First-principles data

S interstitial at the 1/2⟨111⟩ screw dislocation in Nb (Im3̄m) (Burgers vector 1/2⟨111⟩, line along ⟨111⟩, one defect per 8.5 Å of line) was studied in r2SCAN on PBEsol geometries (remark: this method missed its lab check in other metals), where its binding energy to the dislocation (positive if they attract) equals 0.48 eV.

Within dielectric-dependent r2SCAN hybrid on r2SCAN geometries, interstitial Li at the Ga core of the Lomer edge dislocation in GaAs (F-43m) (Burgers vector 1/2⟨110⟩, line along ⟨110⟩, glide plane (001), core structure: 5/7 ring, one defect per 16.0 Å of line) (remark: the same calculation in r2SCAN missed its lab check in Si; includes the potential of a charged line, which depends on the cell; the crystal between the cell's cores is strongly sheared) is found to have a binding energy to the dislocation (positive if they attract, charge +1) of 0.70 eV.

Within r2SCAN on PBEsol geometries, Zr on Au's site at the 1/2⟨110⟩ edge dislocation in Au (Fm-3m) (Burgers vector 1/2⟨110⟩, line along ⟨112⟩, glide plane (111), one defect per 10.0 Å of line) (remark: this method missed its lab check in other metals) is found to have a binding energy to the dislocation (positive if they attract) of 0.09 eV.

Substitutional Nb on the Si site at the C-core 90° Shockley partial in C1 Si1 (F4̄3m) (Burgers vector 1/6⟨112⟩, line along ⟨110⟩, glide plane (111), core structure: glide set, with the double-period reconstruction, one defect per 12.3 Å of line) was studied in r2SCAN (remark: this method missed its lab check in Si), where its binding energy to the dislocation (positive if they attract, Fermi level 0.52 eV above the valence band) equals 0.98 eV and its binding energy to the dislocation (positive if they attract, Fermi level 1.72 eV above the valence band) equals 2.41 eV.

P-site Se in the core of the 90° P-core Shockley partial in In1 P1 (F4̄3m) (Burgers vector 1/6⟨112⟩, line along ⟨110⟩, glide plane (111), core structure: glide set, with the double-period reconstruction, one defect per 16.7 Å of line) was studied in HSE06 on r2SCAN geometries (remark: the same calculation in r2SCAN missed its lab check in Si; only the best place tried, as it's hardly bound or is repelled; includes the potential of a charged line, which depends on the cell), where its binding energy to the dislocation (positive if they attract, charge +1) equals -0.15 eV.

He on an interstitial site at the Shockley partial with a 30° angle between Burgers vector and dislocation line in C (Fd3̄m) (Burgers vector 1/6⟨112⟩, line along ⟨110⟩, glide plane (111), core structure: glide set, with its core atoms paired along the line, one defect per 10.1 Å of line) was studied in HSE06 on r2SCAN geometries (remark: the same calculation in r2SCAN missed its lab check in Si), where its binding energy to the dislocation (positive if they attract, Fermi level 0.07 eV above the valence band) equals 3.41 eV and its binding energy to the dislocation (positive if they attract, Fermi level 5.13 eV above the valence band) equals 3.41 eV.

Within HSE06 on r2SCAN geometries, O_Si at a Lomer edge dislocation in Si (Fd3̄m) (Burgers vector 1/2⟨110⟩, line along ⟨110⟩, glide plane (001), core structure: 5/7 ring, one defect per 15.4 Å of line) (remark: the same calculation in r2SCAN missed its lab check; the crystal between the cell's cores is strongly sheared) is found to have a binding energy to the dislocation (positive if they attract, Fermi level 0.23 eV above the valence band) of 1.71 eV and a binding energy to the dislocation (positive if they attract, Fermi level 0.93 eV above the valence band) of 1.59 eV.

C on Ge's site at the Lomer edge dislocation in Ge (Fd-3m) (Burgers vector 1/2⟨110⟩, line along ⟨110⟩, glide plane (001), core structure: 5/7 ring, one defect per 16.1 Å of line) was studied in dielectric-dependent r2SCAN hybrid on r2SCAN geometries (remark: the same calculation in r2SCAN missed its lab check in Si; an electronic state is unsure; the crystal between the cell's cores is strongly sheared), where its binding energy to the dislocation (positive if they attract, charge 0) equals 1.62 eV.

Within r2SCAN, interstitial Li at the threading edge (a-type) dislocation in GaN (P63mc) (Burgers vector 1/3⟨11-20⟩, line along [0001], glide plane (1-100), core structure: 8 ring, one defect per 10.4 Å of line) (remark: this method missed its lab check in Si; the clean core has a lower form, which was corrected for; the core shifts or is rebuilt, so it depends on the defects' spacing) is found to have a binding energy to the dislocation (positive if they attract, Fermi level 0.5 eV above the valence band) of 2.19 eV and a binding energy to the dislocation (positive if they attract, Fermi level 2.03 eV above the valence band) of 3.02 eV.

Substitutional S on the Sb site at the Ga-core 30° Shockley partial in Ga1 Sb1 (F4̄3m) (Burgers vector 1/6⟨112⟩, line along ⟨110⟩, glide plane (111), core structure: glide set, with its core atoms paired along the line, one defect per 17.3 Å of line) was studied in HSE06 on r2SCAN geometries (remark: the same calculation in r2SCAN missed its lab check in Si; includes the potential of a charged line, which depends on the cell; an electronic state is unsure), where its binding energy to the dislocation (positive if they attract, Fermi level 0.1 eV above the valence band) equals 0.50 eV and its binding energy to the dislocation (positive if they attract, Fermi level 0.69 eV above the valence band) equals 0.50 eV.

Substitutional O on the P site at the P core of a Lomer dislocation in Ga1 P1 (F4̄3m) (Burgers vector 1/2⟨110⟩, line along ⟨110⟩, glide plane (001), core structure: 5/7 ring, one defect per 15.4 Å of line) was studied in HSE06 on r2SCAN geometries (remark: the same calculation in r2SCAN missed its lab check in Si; includes the potential of a charged line, which depends on the cell; the crystal between the cell's cores is strongly sheared), where its binding energy to the dislocation (positive if they attract, Fermi level at mid-gap, charge -1 at the core and +1 in the bulk) equals 1.57 eV, its binding energy to the dislocation (positive if they attract, charge +1) equals 1.43 eV and its binding energy to the dislocation (positive if they attract, charge -1) equals 2.19 eV.

S-site Cl in the core of the 30° S-core Shockley partial in S1 Zn1 (F4̄3m) (Burgers vector 1/6⟨112⟩, line along ⟨110⟩, glide plane (111), core structure: glide set, unreconstructed, one defect per 15.2 Å of line) was studied in r2SCAN (remark: this method missed its lab check in Si; includes the potential of a charged line, which depends on the cell), where its binding energy to the dislocation (positive if they attract, Fermi level 0.99 eV above the valence band) equals 1.40 eV and its binding energy to the dislocation (positive if they attract, Fermi level 2.47 eV above the valence band) equals 1.40 eV.

Within RPBE on PBEsol geometries, interstitial carbon at the prism-plane ⟨a⟩-type edge dislocation in Zr (P6₃/mmc) (Burgers vector 1/3⟨11-20⟩, line along [0001], glide plane (1-100), one defect per 10.2 Å of line) (remark: the same calculation in r2SCAN missed its lab check in other metals) is found to have a binding energy to the dislocation (positive if they attract) of 0.17 eV.

Within dielectric-dependent r2SCAN hybrid on r2SCAN geometries, Se on N's site at the threading mixed (a+c) dislocation in AlN (P63mc) (Burgers vector 1/3⟨11-23⟩, line along [0001], glide plane (1-100), lowest core structure found, one defect per 10.0 Å of line) (remark: the same calculation in r2SCAN missed its lab check in Si; the core shifts or is rebuilt, so it depends on the defects' spacing; may not be converged with the cell's size) is found to have a binding energy to the dislocation (positive if they attract, Fermi level at mid-gap, charge 0 at the core and +1 in the bulk) of 3.70 eV.